DFT results

* amorphous oxide of Ga and Zn in the atomic ratio 1:5, Ga atom (bonded to 4 O; 3.60 Å from the defect) at an O vacancy holding one H (charge +1; as H on metal; the missing O was bonded to 2 Ga and 1 Zn; nearest metals Ga at 1.7 Å, Zn at 2.0 Å, Ga at 2.9 Å, Zn at 3.1 Å and Ga at 3.4 Å): LAK on r²SCAN geometries (remark: such values missed their lab check; a learned potential made the glass) nuclear quadrupole coupling constant C_Q of ⁷¹Ga -10.5 MHz
* amorphous Ga-Zn oxide (Ga:Zn = 5:1), Ga atom (bonded to 6 O; 3.94 Å from the defect) at an O vacancy (charge +2; the missing O was bonded to 3 Ga; nearest metals Ga at 1.9 Å, Ga at 2.6 Å, Ga at 2.8 Å, Ga at 3.0 Å and Ga at 3.0 Å): HSE06 on r²SCAN geometries (remark: such values missed their lab check; a learned potential made the glass; includes a lasting rearrangement of the glass) nuclear quadrupole coupling constant C_Q of ⁷¹Ga 15.3 MHz
* amorphous oxide of In and Ga in the atomic ratio 1:2, Ga atom (neighbours O at 1.83, 1.84 and 1.86 Å; H at 1.63 Å; nearest metal Ga at 2.84 Å; 1.63 Å from the defect) at an O vacancy holding one H (charge +1; as H on metal; the missing O was bonded to 2 In and 2 Ga; nearest metals Ga at 1.9 Å, In at 2.1 Å, In at 2.3 Å, Ga at 2.5 Å and Ga at 3.7 Å): DFT-r2SCAN (remark: such values missed their lab check; a learned potential made the glass; the structure isn't a minimum in HSE06) nuclear quadrupole coupling constant C_Q of ⁷¹Ga 23.2 MHz, electric-field-gradient (EFG) asymmetry η 0.50
* amorphous phase of In-Ga-Zn-O with 3:2:1 cation stoichiometry, Ga atom (bonded to 4 O; 3.98 Å from the defect) at an O vacancy holding one H (charge +1; as H on metal; the missing O was bonded to 3 In; nearest metals In at 2.0 Å, In at 2.5 Å, In at 3.2 Å, In at 3.3 Å and Ga at 3.5 Å): HSE06 on r²SCAN geometries (remark: such values missed their lab check; a learned potential made the glass) nuclear quadrupole coupling constant C_Q of ⁷¹Ga 24.3 MHz
* amorphous Ga-Zn oxide (Ga:Zn = 2:1), Ga atom (bonded to 4 O; 3.28 Å from the defect) at interstitial H (charge -1; as H on metal; nearest metals Ga at 1.5 Å, Ga at 3.3 Å, Zn at 3.3 Å, Ga at 3.3 Å and Ga at 3.4 Å): HSE06 on r²SCAN geometries (remark: such values missed their lab check; a learned potential made the glass; usually not the lowest form at this charge; includes a lasting rearrangement of the glass) nuclear quadrupole coupling constant C_Q of ⁷¹Ga 10.3 MHz
* amorphous oxide of In and Ga in the atomic ratio 1:5, Ga atom (with a share of the trapped electrons; neighbours O at 1.89, 2.05 and 2.08 Å; H at 2.08 Å; nearest metal Ga at 2.77 Å; 1.44 Å from the defect) at an O vacancy holding one H (charge -1; as H on metal; the missing O was bonded to 4 Ga; nearest metals Ga at 1.4 Å, Ga at 1.8 Å, Ga at 2.3 Å, Ga at 2.5 Å and Ga at 3.3 Å): DFT-r2SCAN (remark: such values missed their lab check; a learned potential made the glass; it may ionize in a larger cell; metals trap two of the electrons, and in HSE06 such forms are almost never as stable as charge +1) nuclear quadrupole coupling constant C_Q of ⁷¹Ga -27.9 MHz, electric-field-gradient (EFG) asymmetry η 0.78
* low-density amorphous structure of InGaZnO4 at 5.53 grams per cubic centimetre, Ga atom (bonded to 4 O; 2.65 Å from the defect) at interstitial H (charge -1; as H on metal; nearest metals Ga at 1.5 Å, Ga at 2.7 Å, Ga at 2.8 Å, Ga at 3.2 Å and Zn at 3.3 Å): DFT-r2SCAN (remark: such values missed their lab check; a learned potential made the glass; usually not the lowest form at this charge; includes a lasting rearrangement of the glass) nuclear quadrupole coupling constant C_Q of ⁷¹Ga -21.3 MHz, electric-field-gradient (EFG) asymmetry η 0.55
* amorphous In-Ga oxide (In:Ga = 2:1), Ga atom (bonded to 4 O; 3.78 Å from the defect) at an O vacancy (charge +2; the missing O was bonded to 4 In; nearest metals In at 2.3 Å, In at 2.4 Å, In at 2.5 Å, In at 2.8 Å and In at 3.0 Å): DFT-r2SCAN (remark: such values missed their lab check; a learned potential made the glass) nuclear quadrupole coupling constant C_Q of ⁷¹Ga -9.8 MHz, electric-field-gradient (EFG) asymmetry η 0.81
* amorphous phase of In-Ga-Zn-O with 1:4:1 cation stoichiometry, Ga atom (bonded to 5 O; 3.42 Å from the defect) at an O vacancy (charge +2; the missing O was bonded to 2 Ga and 1 Zn; nearest metals Ga at 1.9 Å, Zn at 2.1 Å, Ga at 2.6 Å, Ga at 3.4 Å and Ga at 3.4 Å): HSE06 on r²SCAN geometries (remark: such values missed their lab check; a learned potential made the glass; includes a lasting rearrangement of the glass) nuclear quadrupole coupling constant C_Q of ⁷¹Ga -10.9 MHz
* amorphous phase of In-Ga-Zn-O with 1:1:2 cation stoichiometry, Ga atom (bonded to 4 O at 1.81 to 1.87 Å), defect-free, quenched sample 8: LAK on r²SCAN geometries (remark: such values missed their lab check; a learned potential made the glass) nuclear quadrupole coupling constant C_Q of ⁷¹Ga 16.1 MHz
* amorphous phase of In-Ga-Zn-O with 1:1:4 cation stoichiometry, Ga atom (bonded to 4 O; 3.49 Å from the defect) at an O vacancy (charge 0; the missing O was bonded to 3 Zn; nearest metals Zn at 1.6 Å, Zn at 1.7 Å, Zn at 2.1 Å, Zn at 3.0 Å and Zn at 3.0 Å): HSE06 on r²SCAN geometries (remark: such values missed their lab check; a learned potential made the glass) nuclear quadrupole coupling constant C_Q of ⁷¹Ga -12.5 MHz
* amorphous phase of In-Ga-Zn-O with 2:1:2 cation stoichiometry, Ga atom (bonded to 4 O; to 5 O without the defect; 2.86 Å from the defect) at interstitial H (charge +1; as a hydroxyl; nearest metals Zn at 2.3 Å, Ga at 2.5 Å, Zn at 2.5 Å, In at 2.7 Å and Ga at 2.9 Å): HSE06 on r²SCAN geometries (remark: such values missed their lab check; a learned potential made the glass; the sign means little, as η is near 1) nuclear quadrupole coupling constant C_Q of ⁷¹Ga 15.5 MHz
* glassy Ga2O3, Ga atom (bonded to 5 O; 2.59 Å from the defect) at interstitial H (charge -1; as a hydroxyl; nearest metals Ga at 2.4 Å, Ga at 2.4 Å, Ga at 2.6 Å, Ga at 2.6 Å and Ga at 2.6 Å): HSE06 on r²SCAN geometries (remark: such values missed their lab check; a learned potential made the glass; metals trap two of the electrons; includes a lasting rearrangement of the glass) nuclear quadrupole coupling constant C_Q of ⁷¹Ga 15.2 MHz
* amorphous phase of In-Ga-Zn-O with 3:1:2 cation stoichiometry, Ga atom (bonded to 4 O; 3.42 Å from the defect) at interstitial H (charge +1; as a hydroxyl; nearest metals Zn at 2.4 Å, Zn at 2.5 Å, Zn at 2.7 Å, Zn at 2.8 Å and Ga at 3.1 Å): LAK on r²SCAN geometries (remark: such values missed their lab check; a learned potential made the glass) nuclear quadrupole coupling constant C_Q of ⁷¹Ga 8.3 MHz
* amorphous In-Ga-Zn oxide (In:Ga:Zn = 2:3:1), Ga atom (bonded to 4 O; 2.91 Å from the defect) at an O vacancy holding one H (charge -1; as H on metal; the missing O was bonded to 1 In and 2 Ga; nearest metals Ga at 1.7 Å, In at 1.8 Å, Ga at 2.1 Å, Ga at 3.0 Å and Ga at 3.5 Å): HSE06 on r²SCAN geometries (remark: such values missed their lab check; a learned potential made the glass; the structure isn't a minimum in HSE06; metals trap two of the electrons, and in HSE06 such forms are almost never as stable as charge +1; includes a lasting rearrangement of the glass) nuclear quadrupole coupling constant C_Q of ⁷¹Ga 20.1 MHz
* amorphous In-Ga-Zn oxide (In:Ga:Zn = 1:2:1), Ga atom (bonded to 4 O at 1.81 to 1.91 Å), defect-free, quenched sample 5: LAK on r²SCAN geometries (remark: such values missed their lab check; a learned potential made the glass) nuclear quadrupole coupling constant C_Q of ⁷¹Ga 12.1 MHz